{"compound": "NbW₂MoSe₈", "space_group": "Pmm2", "method": "r2SCAN+D3(BJ)", "density of states within about 0.4 eV of the Fermi level [states/eV per atom]": 0.260}
{"compound": "SrAl₂Si₂", "space_group": "P3̄m1", "system": "neutral nitrogen interstitial defect (Nᵢ), cell size N_atoms = 45", "method": "r²SCAN", "density of states within about 0.4 eV of the Fermi level [states/eV per atom]": 0.147}